Quantum ESPRESSO (PBE, equivalent core) run on H2N–Si(O)–NH–Si–OH dimers at +1% strain finished: N 1s core-level shift = 0.30 eV, ΔEB(Si 2p) of the left atom = 1.86 eV
Quantum ESPRESSO (PBE, equivalent core) run on H2N–Si(O)–O–Si–OH dimer on a surface strained by −1% finished: N 1s core-level shift = 0.61 eV, ΔEB(Si 2p) of the left atom = 2.15 eV